Simulation summary

Within PBEsol, Mo8Ru in I4/mmm is found to have a density of states within about 0.2 eV of the Fermi level of 0.947 states/eV per atom, a shear modulus (Hill average) of 116.9 GPa, a Young's modulus (Hill average) of 308.2 GPa, an elastic constant C11 of 467.1 GPa, an elastic constant C12 of 189.3 GPa and an elastic constant C13 of 190.2 GPa.
A (001)-oriented surface of GeTi in Cmcm, orthorhombic (t_film = 16.5 Å) was studied in r2SCAN, where its density of states within about 0.2 eV of the Fermi level equals 0.507 states/eV per atom.
S2V3 in I4/mmm, tetragonal was studied in r2SCAN+D3(BJ), where its density of states within about 0.2 eV of the Fermi level equals 0.662 states/eV per atom.
The (11-20) surface of Sc4Ag2ZnGa in R-3m (11.8 Å film) was studied in PBEsol, where its density of states within about 0.2 eV of the Fermi level equals 0.990 states/eV per atom.
Within PBEsol, AlNi4 in Imma, orthorhombic is found to have a density of states within about 0.2 eV of the Fermi level of 1.084 states/eV per atom, a spin polarisation near the Fermi level of -19.73 % and a largest spin moment on one atom of 0.158 μB.
A (100) slab of InRh2Sn (t_film ≈ 9 Å, surface ∥ parent {110}_cubic, outermost In → Ga) was studied in r2SCAN, where its density of states within about 0.2 eV of the Fermi level equals 0.563 states/eV per atom.
Within PBEsol, the (10-10) surface of Hf6PtSe2 in P-62m (6.4 Å film) is found to have a density of states within about 0.2 eV of the Fermi level of 1.041 states/eV per atom.
Within PBEsol, Mo2NiW3 in Amm2, orthorhombic is found to have a density of states within about 0.2 eV of the Fermi level of 0.833 states/eV per atom, a shear modulus (Hill average) of 93.01 GPa, a Young's modulus (Hill average) of 251.7 GPa, a Poisson's ratio (Hill average) of 0.353, a longitudinal speed of sound in a polycrystal of 5.221 km/s and a transverse speed of sound in a polycrystal of 2.489 km/s.
A (110)-oriented surface of Ge4NbTa in C2/m, monoclinic (t_film = 9.4 Å) was studied in PBEsol, where its density of states within about 0.2 eV of the Fermi level equals 0.560 states/eV per atom.
Within optB88-vdW, a (110)-oriented surface of Heusler GaRu2V (t_film = 6.3 Å) is found to have a density of states within about 0.2 eV of the Fermi level of 0.934 states/eV per atom.
Within N12, a (100)-oriented surface of Ag2PtY in I4/mmm, tetragonal (t_film = 6.0 Å) is found to have a density of states within about 0.2 eV of the Fermi level of 0.589 states/eV per atom.
Within SG4, a (110)-oriented surface of alpha-SiZr (t_film = 6.6 Å) is found to have a density of states within about 0.2 eV of the Fermi level of 0.474 states/eV per atom.
Within HSE12s, a (110) slab of Ti2ZnZr3 (approx. thickness 9 Å, Mn instead of the outermost Ti) is found to have a density of states within about 0.2 eV of the Fermi level of 0.821 states/eV per atom.
Within PBEsol, the (010) surface of Au5Sn2Sb2 in C2/m (6.7 Å film) is found to have a density of states within about 0.2 eV of the Fermi level of 0.483 states/eV per atom.
A (100)-oriented surface of CaCu2P2 in P4/nmm, tetragonal (t_film = 4.0 Å) was studied in PBEsol, where its density of states within about 0.2 eV of the Fermi level equals 0.426 states/eV per atom.
Within PBEsol, a (100)-oriented surface of In3Sr2 in Fdd2, orthorhombic (t_film = 8.5 Å) is found to have a density of states within about 0.2 eV of the Fermi level of 0.853 states/eV per atom.
Within r2SCAN, a (0001)-oriented surface of BaPb3 in R-3m, rhombohedral (t_film = 22.9 Å) is found to have a density of states within about 0.2 eV of the Fermi level of 0.456 states/eV per atom.
A freestanding sheet of GdTe3 in Cmcm, orthorhombic (1 monolayer) was studied in r2SCAN+D3(BJ) (remark: doubtful), where its density of states within about 0.2 eV of the Fermi level equals 0.228 states/eV per atom and its spin polarisation near the Fermi level equals 0.70 %.
Within vdW-DF3-opt2, the (10-10) surface of V3W3Ge2 in R32 (7.9 Å film) is found to have a density of states within about 0.2 eV of the Fermi level of 0.840 states/eV per atom.
A (11-20) slab of AsC2GeZr4 (approx. thickness 8 Å, Sc instead of the outermost Zr) was studied in r2SCAN, where its density of states within about 0.2 eV of the Fermi level equals 0.333 states/eV per atom.
A (110)-oriented surface of Mg4RhSc5 in P4/mmm, tetragonal (t_film = 9.2 Å) was studied in PBEsol, where its density of states within about 0.2 eV of the Fermi level equals 1.233 states/eV per atom.
In5NiPd4 in P4/mmm, tetragonal was studied in r2SCAN+rVV10, where its density of states within about 0.2 eV of the Fermi level equals 0.327 states/eV per atom.
Ni2PtSn4 in R-3m, rhombohedral was studied in r2SCAN, where its density of states within about 0.2 eV of the Fermi level equals 0.321 states/eV per atom.
Nb2PtS6 in C2/m, monoclinic was studied in TM, where its density of states within about 0.2 eV of the Fermi level equals 0.145 states/eV per atom.